Simulation summary

[DFT-r2SCAN] MgIr2N6 in Cmmm: ρ_calc = 7.977 g/cc, average nearest-neighbour interatomic distance = 1.914 Å, a-axis length = 6.575 Å, b lattice parameter = 6.707 Å, unit-cell edge length c = 9.304 Å, average nearest-neighbor distance at the 3-coordinate N site = 2.030 Å
[DFT-r2SCAN] Ag4IrNiAl6 in P4mm: ρ_calc = 7.727 g/cc, average nearest-neighbour interatomic distance = 2.681 Å, a-axis length = 2.882 Å, unit-cell edge length c = 21.84 Å, average first-shell bond length around the Ag site = 2.914 Å
[DFT-r2SCAN] WTiO4 in I41md: ρ_calc = 7.479 g/cc, average nearest-neighbour interatomic distance = 1.966 Å, a-axis length = 6.725 Å, unit-cell edge length c = 5.806 Å, average nearest-neighbor distance at the 6-coordinate Ti site = 2.015 Å
[DFT-r2SCAN] AuCo2InSn4 in P-3m1: ρ_calc = 9.242 g/cc, average nearest-neighbour interatomic distance = 2.616 Å, a-axis length = 4.206 Å, unit-cell edge length c = 10.61 Å, average nearest-neighbor distance at the 8-coordinate Co site = 2.631 Å
[DFT-r2SCAN] CaNi2O3 in Immm: ρ_calc = 5.391 g/cc, average nearest-neighbour interatomic distance = 2.092 Å, a-axis length = 3.086 Å, b lattice parameter = 4.472 Å, unit-cell edge length c = 9.172 Å, average nearest-neighbor distance at the 4-coordinate Ni site = 2.106 Å
[DFT-HSE06] CsRbBa2P2 in P-4m2: ρ_calc = 3.796 g/cc, average nearest-neighbour interatomic distance = 3.394 Å, a-axis length = 5.558 Å, unit-cell edge length c = 7.858 Å, average nearest-neighbor distance at the 4-coordinate Cs site = 3.432 Å
[DFT-r2SCAN] B2 RhAl in Pm-3m, ε_biax = +0.75% in the (001) plane: ρ_calc = 8.096 g/cc, average nearest-neighbour interatomic distance = 2.587 Å, shortest Rh–X distance (X in the first shell) = 2.587 Å, largest Rh–ligand distance in the first coordination shell = 2.587 Å, (001) out-of-plane strain = -0.586 %; vs experiment: unstrained RhAl (Pm-3m): density 8.1 g/cm³ (X-ray)
[DFT-r2SCAN] Mg2Cd2S3Se in P4/mmm: ρ_calc = 4.698 g/cc, average nearest-neighbour interatomic distance = 2.703 Å, a-axis length = 5.407 Å, unit-cell edge length c = 5.424 Å, average nearest-neighbor distance at the 6-coordinate Mg site = 2.706 Å
[DFT-r2SCAN] Sn3SSeTe in C2/m, C2 configuration, 57% heteroatomic pairs (remark: doubtful: the cell's symmetry or starting geometry may have kept it from a lower structure): ρ_calc = 5.864 g/cc, average nearest-neighbour interatomic distance = 2.903 Å, a-axis length = 7.440 Å, b lattice parameter = 12.90 Å, unit-cell edge length c = 7.462 Å, cell angle beta (conventional cell) = 109.9 degrees
[DFT-PBEsol] ScYO3 in R-3: ρ_calc = 4.283 g/cc, average nearest-neighbour interatomic distance = 2.088 Å, a-axis length = 5.550 Å, unit-cell edge length c = 15.86 Å, average nearest-neighbor distance at the 6-coordinate Y site = 2.264 Å; vs experiment: ScYO3 (perovskite, Pnma): density 4.931 g/cm³ (from unit-cell volume)
[DFT-PBEsol] AgAu2Pb in Cmc21: ρ_calc = 14.72 g/cc, average nearest-neighbour interatomic distance = 2.834 Å, a-axis length = 3.316 Å, b lattice parameter = 10.90 Å, unit-cell edge length c = 8.852 Å, average nearest-neighbor distance at the 13-coordinate Pb site = 3.150 Å
[DFT-r2SCAN] Zn3Cu3S5Se in P1: ρ_calc = 4.585 g/cc, average nearest-neighbour interatomic distance = 2.277 Å, a-axis length = 6.478 Å, b lattice parameter = 6.490 Å, unit-cell edge length c = 7.213 Å, average nearest-neighbor distance at the 4-coordinate Cu site = 2.280 Å
[DFT-r2SCAN] YLuTa2N4O2 in Fmm2: ρ_calc = 9.735 g/cc, average nearest-neighbour interatomic distance = 2.087 Å, a-axis length = 7.691 Å, b lattice parameter = 7.758 Å, unit-cell edge length c = 8.163 Å, average nearest-neighbor distance at the 8-coordinate Y site = 2.588 Å
[DFT-r2SCAN] VP in I41md: ρ_calc = 5.159 g/cc, average nearest-neighbour interatomic distance = 2.376 Å, a-axis length = 3.156 Å, unit-cell edge length c = 10.59 Å, average nearest-neighbor distance at the 6-coordinate P site = 2.389 Å; vs experiment: VP (hexagonal, P63/mmc): density 4.7 g/cm³
[DFT-PBEsol] VReFe4 in F-43m, -1% biaxial strain in the (001) plane: ρ_calc = 11.41 g/cc, average nearest-neighbour interatomic distance = 2.391 Å, shortest Re–X distance (X in the first shell) = 2.663 Å, largest Re–ligand distance in the first coordination shell = 2.793 Å, (001) out-of-plane strain = 0.942 %
[r2SCAN+rVV10] Nb2MoSe4Te2 in P3m1: ρ_calc = 6.480 g/cc, average nearest-neighbour interatomic distance = 2.646 Å, a-axis length = 3.493 Å, unit-cell edge length c = 20.69 Å, average nearest-neighbor distance at the 6-coordinate Nb site = 2.613 Å
[r2SCAN+D3(BJ)] C5H3Cl2HgI2Bi in C2/c: ρ_calc = 4.295 g/cc, average nearest-neighbour interatomic distance = 1.629 Å, a-axis length = 31.81 Å, b lattice parameter = 4.294 Å, unit-cell edge length c = 20.35 Å, cell angle beta (conventional cell) = 117.5 degrees
[DFT-r2SCAN] Cd3In in Pm-3m, ε_biax = +2.4% in the (001) plane: ρ_calc = 8.043 g/cc, average nearest-neighbour interatomic distance = 3.186 Å, shortest Cd–X distance (X in the first shell) = 3.186 Å, largest Cd–ligand distance in the first coordination shell = 3.253 Å, (001) out-of-plane strain = -1.872 %
[DFT-HSE06] ScLiO2 in P63/mmc: ρ_calc = 2.786 g/cc, average nearest-neighbour interatomic distance = 1.853 Å, a-axis length = 3.200 Å, unit-cell edge length c = 11.28 Å, average nearest-neighbor distance at the 6-coordinate Sc site = 2.129 Å
[DFT-PBEsol] CoRu5 in Amm2: ρ_calc = 12.17 g/cc, average nearest-neighbour interatomic distance = 2.594 Å, a-axis length = 4.195 Å, b lattice parameter = 2.668 Å, unit-cell edge length c = 13.76 Å, average nearest-neighbor distance at the 12-coordinate Ru site = 2.631 Å
[DFT-PBEsol] TiNbPtSi3 in Amm2: ρ_calc = 7.564 g/cc, average nearest-neighbour interatomic distance = 2.496 Å, a-axis length = 3.501 Å, b lattice parameter = 3.436 Å, unit-cell edge length c = 15.33 Å, average nearest-neighbor distance at the 14-coordinate Nb site = 2.933 Å
[rev-vdW-DF2] WHfSSe2Te in P3m1: ρ_calc = 8.159 g/cc, average nearest-neighbour interatomic distance = 2.632 Å, a-axis length = 3.497 Å, unit-cell edge length c = 26.13 Å, average nearest-neighbor distance at the 6-coordinate Hf site = 2.606 Å
[DFT-r2SCAN] Cu2Bi2ZrO4SeS in Cmcm: ρ_calc = 8.153 g/cc, average nearest-neighbour interatomic distance = 2.318 Å, a-axis length = 5.323 Å, b lattice parameter = 23.36 Å, unit-cell edge length c = 5.315 Å, average nearest-neighbor distance at the 8-coordinate Zr site = 2.256 Å
[DFT-r2SCAN] V2Co3 in Cmcm: ρ_calc = 8.245 g/cc, average nearest-neighbour interatomic distance = 2.343 Å, a-axis length = 12.82 Å, b lattice parameter = 4.288 Å, unit-cell edge length c = 4.084 Å, average nearest-neighbor distance at the 12-coordinate Co site = 2.510 Å
[DFT-r2SCAN] μ-Nb6Co7: ρ_calc = 8.912 g/cc, average nearest-neighbour interatomic distance = 2.551 Å, a-axis length = 4.868 Å, unit-cell edge length c = 26.42 Å, average first-shell bond length around the Co site = 2.626 Å
[DFT-PBEsol] TiSiO4 in Cmmm: ρ_calc = 4.249 g/cc, average nearest-neighbour interatomic distance = 1.826 Å, a-axis length = 6.239 Å, b lattice parameter = 6.294 Å, unit-cell edge length c = 2.785 Å, average nearest-neighbor distance at the 6-coordinate Ti site = 1.939 Å
[DFT-r2SCAN] ordered Al0.5Ga0.5 in R-3m: ρ_calc = 4.851 g/cc, average nearest-neighbour interatomic distance = 2.860 Å, a-axis length = 2.860 Å, unit-cell edge length c = 14.02 Å, shortest interatomic distance involving Ga = 2.860 Å
[DFT-r2SCAN] CuAl in Cmcm: ρ_calc = 5.652 g/cc, average nearest-neighbour interatomic distance = 2.473 Å, a-axis length = 2.821 Å, b lattice parameter = 9.431 Å, unit-cell edge length c = 3.998 Å, average nearest-neighbor distance at the 11-coordinate Cu site = 2.600 Å; vs experiment: CuAl (body-centered orthorhombic): density 5.13 g/cm³
[DFT-PBEsol] Ba4Sr6PdRh in Pmmm: ρ_calc = 3.788 g/cc, average nearest-neighbour interatomic distance = 3.384 Å, a-axis length = 4.406 Å, b lattice parameter = 5.899 Å, unit-cell edge length c = 21.67 Å, average nearest-neighbor distance at the 6-coordinate Rh site = 2.938 Å
[DFT-PBEsol] RuNi3GeSi3 in R3: ρ_calc = 7.604 g/cc, average nearest-neighbour interatomic distance = 2.379 Å, a-axis length = 6.387 Å, unit-cell edge length c = 8.047 Å, average nearest-neighbor distance at the 13-coordinate Ni site = 2.604 Å
[DFT-r2SCAN] Be2Cd3Se3Te2 in R3m: ρ_calc = 5.341 g/cc, average nearest-neighbour interatomic distance = 2.458 Å, a-axis length = 4.182 Å, unit-cell edge length c = 52.18 Å, average nearest-neighbor distance at the 4-coordinate Be site = 2.434 Å
[DFT-r2SCAN] In4PAsSb2 in Aem2: ρ_calc = 5.432 g/cc, average nearest-neighbour interatomic distance = 2.656 Å, a-axis length = 8.903 Å, b lattice parameter = 8.880 Å, unit-cell edge length c = 12.51 Å